According to r2SCAN, CrBON (Pmc2$_1$) (at 300 K) has a frequency below which heat is carried (50%) of 169 cm-1 and a frequency below which heat is carried (90%) of 390 cm-1.

At the r²SCAN+U level, Sr$_2$MnHfO$_6$ (I4/m) (at 300 K) shows a frequency below which heat is carried (50%) of 143 cm-1 and a frequency below which heat is carried (90%) of 387 cm-1.

At the r2SCAN level, Ag$_2$InAlO$_4$ (P$\bar{3}$m1) (at 600 K) shows a frequency below which heat is carried (50%) of 95 cm-1 and a frequency below which heat is carried (90%) of 242 cm-1.

At the r2SCAN level, Ag2InBS4 (I-4) (at 300 K) shows a frequency below which heat is carried (50%) of 40 cm-1 and a frequency below which heat is carried (90%) of 163 cm-1.